Calculated properties

Q: What does SCAN give for W2MoSi6 [C222] (-1.5% uniaxial strain along [100]) (remark: doubtful: the gap is so narrow that the bands may be crossed or inverted)?
A: The computed energy band gap is 0.13 eV.

Task: estimate the PBE result for ordered Sc2FeIn0.5Al0.5 [Pmmm, #47] (-2.4% biaxial strain in the (010) plane).
Answer: density of states N(E) averaged over approximately EF ± 0.2 eV 0.380 states/eV per atom, E_strained − E_unstrained 12.25 meV per atom and mean in-plane stress σ∥ (positive = tensile) -4.540 GPa

Q: What does r2SCAN give for SnAs2S2Te2 [I-4m2, #119] (on the lattice of SnSb2S2Te2)?
A: The density of states N(E) averaged over approximately EF ± 0.2 eV is 0.596 states/eV per atom.

Task: estimate the PBE result for CuMn4AlSe8 [F-43m, #216].
Answer: mass density 5.232 g cm⁻³, mean nearest-neighbour (NN) spacing 2.459 Å, a-axis lattice constant 10.61 Å and mean bond length between the Mn site and its 6 nearest neighbours 2.583 Å

Q: What does GLLB-SC give for rhombohedral BaTiO3 [R3m] (-1.6% biaxial strain in the (0001) plane)?
A: The computed energy band gap is 4.56 eV.
Experimentally, unstrained BaTiO3 (tetragonal, P4mm) has a band gap of 3.3 eV.

Task: estimate the PBE result for Au4Al5Sn3 [P-42m, #111].
Answer: mean atomic volume 21.2 A^3/atom

Q: What does HSE06 give for TiS2 [P-3m1, #164] (on the lattice of SnS2)?
A: The computed smallest valence-to-conduction band gap at the same k-point is 1.085 eV.

Q: What does PBE give for TaNbMoC3 [Imm2]?
A: The density of states N(E) averaged over approximately EF ± 0.2 eV is 0.413 states/eV per atom.

Q: What does LDA give for Ru2FeSi [Fm-3m] (on the lattice of Ru2GeSi) (remark: doubtful)?
A: The density of states N(E) averaged over approximately EF ± 0.2 eV is 0.873 states/eV per atom.

Q: What does WC give for MgSnN2 [R3m, #160]?
A: The mean atomic volume is 14.1 A^3/atom.

Task: estimate the GFN1-xTB (tight binding) result for B2NP [P-6m2, #187] (at 3 GPa).
Answer: lowest q = 0 optical phonon frequency ν_opt (minus sign if imaginary) -486.6 1/cm

Task: estimate the PBE result for Ti2RhAl [P4/mmm].
Answer: mean atomic volume 15.6 A^3/atom

Task: estimate the r2SCAN result for a two-dimensional structure of PtSe2.
Answer: EA 4.39 eV

Task: estimate the LDA result for ordered Cd0.5Zn0.5S0.5Se0.5 [P3m1, #156] (on the lattice of MgZnSSe).
Answer: mean nearest-neighbour (NN) spacing 2.371 Å and mean bond length between the Cd site and its 4 nearest neighbours 2.500 Å

Q: What does PBE give for TaNbN2 [C2] (-3.6% uniaxial strain along [100])?
A: The first-shell N bond distance (max.) is 2.267 Å and the average strain perpendicular to the loading direction is 0.821 %.

Task: estimate the PBEsol result for Sc2InN3 [C2/c].
Answer: relative energy vs. Immm ordering 0.316 meV per atom

Q: What does GW (G₀W₀@PBE) give for ordered K0.5Na0.5I [R-3m, #166] (+3% biaxial strain in the (0001) plane)?
A: The computed smallest valence-to-conduction band gap at the same k-point is 5.733 eV.

Task: estimate the r2SCAN result for Zr10AlPb6Sn [P-31m, #162] (+1.5% uniaxial strain along [11-20]).
Answer: mean atomic volume 22.9 A^3/atom

Q: What does r2SCAN give for ZnAl2O4 [I4/mmm] (remark: doubtful: it includes the strain energy of another functional's geometry)?
A: The formation enthalpy is -1.60 eV/atom.
Experimentally, ZnAl2O4 (cubic, Fd-3m) has a formation enthalpy of -2071.1 kJ/mol, or -3.0665 eV/atom (298 K).

Q: What does PET-OMAD-S (machine-learned potential) give for ordered In0.5GaAl0.5O3 [R3, #146] (R3 order with 23% unlike pairs)?
A: The E − E(R3 order, 54% unlike pairs) is 2.850 meV per atom.

Task: estimate the MACE-MPA-0 (machine-learned potential) result for 4H hexagonal Ag (+1.5% uniaxial strain along [1-100], other dimensions held) (remark: without LO-TO splitting).
Answer: highest Γ-point phonon frequency 142 1/cm

Task: estimate the PET-MAD-S 1.6 (machine-learned potential) result for Ge3C [P3m1].
Answer: lowest q = 0 optical phonon frequency ν_opt (minus sign if imaginary) 92.03 1/cm

Q: What does revTPSS give for Ta2NbCN2 [Cm, #8]?
A: The density of states N(E) averaged over approximately EF ± 0.4 eV is 0.232 states/eV per atom.

Task: estimate the mBJ result for ordered Na0.5Li0.5NbO3 [R3, #146] (+1.2% biaxial strain in the (0001) plane).
Answer: electron band mass 1.76 m0